Crystal  Case  Theory  Remark  Initial-state O 1s core-level shift (CLS) from the mean O binding energy in the defect-free film [eV]  Initial-state O 1s core-level shift (CLS) from the same atom's binding energy in the pristine structure [eV]
amorphous InGaZnO4  O atom (bonded to 1 In, 1 Ga and 1 Zn; 2.52 Å from the defect) at interstitial H (charge +1; as a hydroxyl; nearest metals Ga at 2.3 Å, Zn at 2.5 Å, Zn at 2.5 Å, In at 2.6 Å and Zn at 2.7 Å)  r²SCAN  not checked against measurements; a learned potential made the glass; without the cell's charged background, about 0.2 eV higher per unit of positive charge; with the core hole its sign may differ  0.22  0.25